First-principles data

1. CdBeS2 (I-42d): G0W0 from HSE06 least direct gap by G0W0 from HSE06 4.20 eV, excess of the least direct gap over the band gap by G0W0 from HSE06 0.00 eV
2. PmTl3S3 (P21/m): G0W0 from HSE06 (remark: 4f levels left out) least direct gap by G0W0 from HSE06 2.61 eV, excess of the least direct gap over the band gap by G0W0 from HSE06 0.45 eV
3. ordered In0.5Al0.5Sb (P-4m2): G0W0 from HSE06 least direct gap by G0W0 from HSE06 1.49 eV, excess of the least direct gap over the band gap by G0W0 from HSE06 0.00 eV
4. ordered Hg0.25Zn0.75Te (Pmn21): G0W0 from HSE06 least direct gap by G0W0 from HSE06 1.94 eV, excess of the least direct gap over the band gap by G0W0 from HSE06 0.00 eV